First-principles data

According to DFT (PBEsol), hexagonal chromium disilicide (+0.5% strain applied along the [0001] axis) has a lowest ω_opt(Γ) (< 0 if imaginary) of 205.1 cm^-1.
According to WC, Li4Zn3 (space group R-3m) (initial space group C2/m) has a lowest ω_opt(Γ) (< 0 if imaginary) of 102.1 cm^-1.
According to GAM, KAg2TlSe2 (space group P-3m1) has a lowest ω_opt(Γ) (< 0 if imaginary) of 23.02 cm^-1.
According to BEEF-vdW, NaSnH (space group P21/m) has a lowest ω_opt(Γ) (< 0 if imaginary) of -38.17 cm^-1.
At the DFT (PBEsol) level, Nb2Mn3Au (space group P63/mmc) shows a lowest ω_opt(Γ) (< 0 if imaginary) of 60.74 cm^-1.
According to DFT (PBEsol), In2AlAs3 (space group Cmcm) has a lowest ω_opt(Γ) (< 0 if imaginary) of 22.01 cm^-1, a reflectance at 589 nm of 58.16 %, a refractive index n (λ = 589 nm) of 5.048, an imaginary part of the refractive index at 589 nm of 3.418, a refractive index n (λ = 193 nm) of 0.991 and an imaginary part of the refractive index at 193 nm of 2.287.
At the DFT (PBEsol) level, Mn2Fe3Co2 (space group Cm) shows a lowest ω_opt(Γ) (< 0 if imaginary) of 111.5 cm^-1.
According to PET-MAD-S 1.6 (machine-learned potential), ZrTi5AlAs2 (space group Amm2) has a lowest ω_opt(Γ) (< 0 if imaginary) of 95.79 cm^-1.
At the DFT (PBEsol) level, Pd4Ag2ZnGa (space group P4/mmm) shows a lowest ω_opt(Γ) (< 0 if imaginary) of 106.8 cm^-1.
According to MACE-MPA-0 (machine-learned potential), BeAu2GeSe4 (space group Ama2) has a lowest ω_opt(Γ) (< 0 if imaginary) of -68.03 cm^-1.
At the MACE-MPA-0 (machine-learned potential) level, Mg4PdPt2 (space group R-3m) shows a lowest ω_opt(Γ) (< 0 if imaginary) of 67.77 cm^-1.
At the PET-OMAD-S (machine-learned potential) level, KLiTlP (space group R3m) shows a lowest ω_opt(Γ) (< 0 if imaginary) of 77.32 cm^-1.